Calculated properties

## the gas-phase ion-pair formation e⁻ + Ni(CO)2(NCMe) → Ni(CO)(NCMe)⁻ + CO⁺ + e⁻, NCMe: acetonitrile
B2GP-PLYP-D3(BJ)//ωB97X-D3(BJ) results
remark: not checked against measurements; the double hybrid and the other functionals disagree; spin-contaminated
thermochemical threshold at 0 K: 17.35 eV